Within DFT-PBEsol, Ga2Al4P5As (P3m1) is found to have a heat of formation of -0.49 eV/atom.
Co9Ta2W (#160) was studied in revTPSS (remark: doubtful: it includes the strain energy of another functional's geometry), where its heat of formation equals -0.18 eV/atom.
Within DFT (LDA), Cs2AgGeBr5Cl (I4mm) is found to have a heat of formation of -1.46 eV/atom.
Within MS1, Cs2I6Mn (#225) is found to have a heat of formation of -1.09 eV/atom.
Ni2SnSb (P-6m2) was studied in hybrid DFT (HSE06) (remark: doubtful: it includes the strain energy of another functional's geometry), where its heat of formation equals -0.35 eV/atom.
PbS5Zn4 (#139) was studied in DFT (r2SCAN), where its heat of formation equals -0.54 eV/atom.
B20 CrSi was studied in DFT (r2SCAN), where its heat of formation equals -0.10 eV/atom. Experimentally, it has a formation enthalpy of -15 kcal/mol (298 K).
C2H4O2SSe (#7) was studied in rVV10, where its heat of formation equals -0.32 eV/atom.
Within PET-MAD-S 1.6 (machine-learned potential), Cs4KRbSb2 (#187) is found to have a heat of formation of -0.55 eV/atom.
NbSeSi (#129) was studied in DFT (LDA) (remark: doubtful: it includes the strain energy of another functional's geometry), where its heat of formation equals -0.73 eV/atom.
C6N4 (#14) was studied in r2SCAN+D3(BJ), where its heat of formation equals 0.59 eV/atom.
FePd3Ni12 (P4/mmm) was studied in MACE-MPA-0 (machine-learned potential), where its heat of formation equals 0.01 eV/atom.
Within DFT (r2SCAN), Y3Te2S2 (C2/m) (remark: doubtful: it includes the strain energy of another functional's geometry) is found to have a heat of formation of -2.00 eV/atom.
Within r2SCAN-L, Ga3InPSb3 (#156) is found to have a heat of formation of -0.18 eV/atom.
Within DFT-PBEsol, Co6Pd2SiGe3 (P3m1) is found to have a heat of formation of -0.26 eV/atom.
Within PET-OMat-S (machine-learned potential), Mo2S2SeTe (#11) (remark: doubtful: it relaxed to a cell whose proportions differ from the given one's by over 8%) is found to have a heat of formation of -0.62 eV/atom.
Within DFT (r2SCAN), Cd2PbSe4Zn (#1) (P1 atomic arrangement with 58% mixed pairs) is found to have a heat of formation of -0.67 eV/atom.
Within hybrid DFT (HSE06), AsBaCuOSr (#2) is found to have a heat of formation of -1.51 eV/atom.
CHf2Rh6 (#225) was studied in vdW-DF3-opt2, where its heat of formation equals -0.75 eV/atom.
Within OFR2, Cd3Se4Sn (#13) (remark: doubtful: it includes the strain energy of another functional's geometry) is found to have a heat of formation of -0.55 eV/atom.
ClF3Ti (#221) was studied in LAK, where its heat of formation equals -2.75 eV/atom.
Ba2SbGeAs (P21/m) was studied in hybrid DFT (HSE06) (remark: doubtful: it includes the strain energy of another functional's geometry), where its heat of formation equals -0.91 eV/atom.
Within hybrid DFT (HSE06), BrI5Rh2 (#8) (remark: doubtful: it includes the strain energy of another functional's geometry) is found to have a heat of formation of -0.59 eV/atom.
Fe4As3PSe4 (P-1) (P-1 order with 40% unlike pairs) was studied in MACE-MPA-0 (machine-learned potential), where its heat of formation equals -0.33 eV/atom.